Simulation summary

MnBaF6 (R-3m, No. 166) was studied in r2SCAN+U (remark: the magnetic order is undecided), where its largest local moment equals 2.50 Bohr magnetons, its μ_0M_s equals 0.32 T and its energy gain of the FM state over the most stable alternative spin configuration equals 0.0 meV per magnetic atom. Within DFT (r2SCAN), W2BaNaO6 (P4/mmm, No. 123) is found to have a K_0 of 215 GPa. PtMgSm (P-62m, No. 189) was studied in DFT (PBE), where its mass density equals 9.17 g/cm³, its energy above the lowest-energy combination of other phases equals -100 meV per atom and its Fermi-level density of states equals 0.84 per eV per atom. MnNa4O2Te2 (P42/mmc, No. 131) was studied in DFT (r2SCAN), where its calculated direct band gap equals 0.29 eV. Within r2SCAN+rVV10, TiY3Sb5 (P63/mcm, No. 193) is found to have a mass density of 6.80 g/cm³, an energy above the lowest-energy combination of other phases of 89 meV per atom, an E_coh per atom of 4.54 eV atom⁻¹ and a Fermi-level density of states of 0.36 per eV per atom. Within DFT (r2SCAN), Rb2TiF6 (P63mc) is found to have a net magnetic moment μ of 0.00 μB per atom. OII-TiO2 was studied in DFT (r2SCAN), where its shear modulus of elasticity equals 59 GPa and its Young's modulus of elasticity equals 158 GPa. Experiment gives TiO2 (rutile, P42/mnm) a shear modulus of 112.04 GPa (single crystal, 298 K, Hill average from single-crystal constants, ultrasonic pulse). Experiment gives TiO2 (tetragonal) a Young's modulus of 283 GPa. Zr2TiO3S3 (P31m) was studied in r2SCAN+D4, where its mass density equals 4.21 g/cm³ and its energy above the lowest-energy combination of other phases equals 221 meV per atom. Within r2SCAN with spin-orbit coupling, MoClF2 (Imma, No. 74) is found to have a magnetic canting angle θ of 1.69 degrees and a weak ferromagnetic component of the moment per magnetic ion of 0.080 Bohr magnetons. Within DFT (r2SCAN), CoRe3 (P63/mmc, No. 194) is found to have a calculated energy band gap of 0.00 eV. EuB6 (Pm-3m) was studied in DFT (r2SCAN), where its largest local moment equals 6.73 Bohr magnetons, its μ_0M_s equals 1.11 T, its spin polarization ratio at the Fermi energy (absolute value) equals 85 % and its energy gain of the FM state over the most stable alternative spin configuration equals 4 meV per magnetic atom. Experimentally, EuB6 (Pm-3m) has a saturation magnetisation of 1.1 T (low temperature). Within r2SCAN0, cubic elpasolite YKCs2F6 is found to have a net magnetic moment μ of 0.00 μB per atom.